h-BN, vacant N site next to Si at the B position, at the measured lattice, charge -2, atom: B with 2 N at 1.43 to 1.48 Å and 1 Si at 1.94 Å, 1.9 Å from the defect; HSE06 ΔSCF on r2SCAN geometries (remark: such values missed their lab check, which had only other elements); B 1s XPS chemical shift relative to the defect-free host: -4.10 eV
zinc-blende Si0.5Ge0.5 (F-43m, no. 216), Sb at the Si position next to B at the Si position, an ordered alloy, charge 0, atom: B with 4 Ge at 2.12 to 2.14 Å, part of the defect; PBEsol ΔSCF on r2SCAN geometries (remark: such values missed their lab check, which had only other elements; one k-point can split like atoms by about 0.3 eV); B 1s XPS chemical shift vs. B on the Ge site (q = -1): 0.66 eV
distorted cubic TaN(100) without adsorbates, B atom (bonded to 3 F, and to N of the surface) of intact adsorbed BF3, surface concentration Γ = 0.65 nm⁻²; RPBE ΔSCF on r2SCAN+rVV10 geometries (remark: not checked against measurements; the thin slab distorts; the surface is metastable, as it has a lower form; the slab is probably too thin, so it may be 0.4 eV off); B 1s BE shift from B with 3 bonded F neighbors in BF3 vapor (WF of the adsorbate-free surface added): -5.18 eV
GaN, In at the Ga position next to B at the Ga position, charge 0, atom: B with 4 N at 1.62 to 1.69 Å, part of the defect; HSE06 ΔSCF on r2SCAN geometries (remark: such values missed their lab check, which had only other elements); B 1s XPS chemical shift vs. B on the Ga site (q = 0): -0.05 eV
MgO, Ti at the Mg position next to B at the Mg position, charge +3, atom: B with 3 O at 1.40 to 1.41 Å and 3 Mg at 2.44 Å, part of the defect; r2SCAN ΔSCF (remark: such values missed their lab check, which had only other elements); B 1s XPS chemical shift vs. B on the Mg site (q = +1): 0.59 eV; B 1s initial-state CLS vs. B_Mg (q = +1): 0.55 eV; final-state component of the B 1s CLS (vs. B_Mg with q = +1): 0.04 eV
HfO2 (amorphous, 6.7 surface F per nm²), B atom (bonded to 3 Cl, and to O of the surface) of intact adsorbed BCl3, surface concentration Γ = 0.84 nm⁻²; HSE06 ΔSCF on r2SCAN+rVV10 geometries (remark: not checked against measurements; one small patch, and a learned potential made the glass; the surface is metastable, as it has a lower form); ΔBE(B 1s) vs. gas-phase BCl3 (reference B bonded to 3 Cl): -1.45 eV